DFT results

[r²SCAN] TiNb2TaC4 [P2/m]: lattice parameter along the a axis = 5.438 angstrom, b = 3.141 angstrom, lattice parameter c = 5.450 angstrom, β (conventional cell) = 109.5 deg
[GGA-PBEsol] TiSnSe [#156], indium-for-tin substitution (In_{Sn}), with 11.1% indium: lattice parameter along the a axis = 3.341 angstrom, lattice parameter c = 6.299 angstrom, average of the 12 shortest interatomic distances from the doping site = 3.192 angstrom, atomic volume change ΔΩ/Ω_0 = -0.138 %